DFT results

Q: What does r²SCAN+rVV10 give for CdSb$_2$ [No. 98]?
A: The bulk modulus B is 36 GPa.

Q: What does r²SCAN+U give for double perovskite tricalcium tungstate?
A: The bulk modulus B is 132 GPa.

Q: What does r2SCAN give for magnesium antimonate [No. 162]?
A: The bulk modulus B is 129 GPa.

Q: What does r2SCAN give for SrNi$_2$Ir$_3$ [No. 191]?
A: The bulk modulus B is 195 GPa.